Simulation summary

Formula & Symmetry & System & observed & Functional & Remark & Computed bandgap [eV] \\
\hline
Sr5Mg4Zn & P4/mmm & (101) surface, 15.9 Å film & - & HSE06 & - & 0.00 \\
orthorhombic CsKAs$_3$ & Fmmm, No. 69 & - & - & HSE06 & - & 0.84 \\
tetragonal FePt$_5$Zn$_4$(110) surface & P4/mmm, No. 123 & 7.9-Å-thick slab & - & HSE06 & - & 0.00 \\
tetragonal MgSc$_3$Au$_2$(101) surface & P4/mmm, No. 123 & 13.0-Å-thick slab & - & LDA & - & 0.00 \\
CaPb$_2$Te$_3$ & - & slab cut parallel to the (010) plane, about 10 Å thick, with barium in place of the outermost calcium & - & LDA & - & 0.96 \\
UCs$_{2}$I$_{2}$Br$_{4}$ & I4/mmm & - & - & HSE06 & doubtful & 0.00 \\
Pd2NiAu & R-3m & (11-20) surface, 9.6 Å film & - & HISS & - & 0.00 \\
AgCu2AuSn2 & Cmcm & (010) surface, 18.9 Å film & - & HSE06 & - & 0.00 \\
Ti8AlGa5 & C2/m & - & - & PBEsol & - & 0.00 \\
LaCePt8In2 & P-4m2 & - & - & r2SCAN & - & 0.00 \\
tetragonal ordered Rb$_{0.5}$Li$_{0.5}$Br & P4/nmm, No. 129 & - & - & TASK & - & 7.16 \\
CdHg3Se2Te2 & R3m & (11-20) surface, 11.2 Å film & - & r2SCAN & - & 0.77 \\
tetragonal TiNiGe$_2$(100) surface & P4/nmm, No. 129 & 5.5-Å-thick slab & - & LDA & - & 0.00 \\
tetragonal VWGeSi$_3$ & P4mm, No. 99 & - & - & HSE06 & - & 0.00 \\
hexagonal Y$_6$Cu$_6$TeSe$_2$ & P-62m, No. 189 & - & - & PBEsol & - & 0.00 \\
monoclinic Ti$_5$N & C2/c, No. 15 & - & - & HSE12 & - & 0.00 \\
orthorhombic ZnVO$_3$(010) surface & Cmcm, No. 63 & 5.1-Å-thick slab & - & HSE06 & - & 3.00 \\
monoclinic AgAuCl$_4$ & C2/c, No. 15 & - & - & HISS+SOC & - & 2.82 \\
RbVBr3 & - & (10-10) film, about 13 Å thick, with Na for the outermost Rb & - & HSE06 & - & 2.99 \\
rhombohedral V$_2$CGe(11-20) surface & R3m, No. 160 & 5.9-Å-thick slab & bulk V2CGe (MAX phase, P63/mmc): band gap 0 eV (a metal, no gap) & HSE06 & - & 0.00 \\
orthorhombic Ta$_3$W$_3$Mo$_2$(100) surface & Immm, No. 71 & 8.0-Å-thick slab & - & HSE06 & - & 0.00 \\
monoclinic LiMnF$_4$(010) surface & P2$_1$/c, No. 14 & 9.3-Å-thick slab & - & r2SCAN+rVV10 & - & 1.44 \\
monoclinic CoCu$_2$Al$_4$ & Cm, No. 8 & - & - & PBEsol & - & 0.00 \\
triclinic Pt$_4$Cu$_5$Ge & P-1, No. 2 & - & - & HSE06 & - & 0.00 \\